DFT results

r²SCAN gives Ta4Sb (I4/m) a mean Bader charge (Ta) of 0.23 e and a mean Bader charge (Sb) of -0.90 e.

r2SCAN+rVV10 gives Bi$_{2}$OS$_{2}$ (Ibam) an electrons per atom (filled shells, Bi 6s) of 1.9, a band centre from the valence band top (filled shells, Bi 6s) of -9.43 eV, an electrons per atom (filled shells, Bi 6p) of 1.7, a band centre from the valence band top (filled shells, Bi 6p) of -3.49 eV, an electrons per atom (filled shells, O 2p) of 4.9 and a band centre from the valence band top (filled shells, O 2p) of -3.25 eV.